When nickeline (NiAs) (P6₃/mmc, No. 194) is calculated with DFT-LDA, the density of electronic states g(E) within roughly 0.4 eV on either side of the Fermi level is 0.572 states/eV per atom.
We ran WC on CuAu-ordered In₀.₅Ga₀.₅P (P-4m2, No. 115) and found that its hole eff. mass (directional harmonic avg.) is 0.155 m_e.
We ran DFT (PBEsol) on the (110) surface of rock-salt KCl (Fm-3m) (6.6 Å film) and found that its valence band maximum below the vacuum level is 5.66 eV. In experiments on KCl (Fm-3m), the ionisation energy is 8.72 eV (photoelectric threshold).
When the (110) TiMo surface (C2/m, No. 12) (thickness t = 9.8 Å) is calculated with DFT (PBE) (remark: doubtful: it includes the strain energy of another functional's geometry), the specific surface energy is 2.35 J m⁻².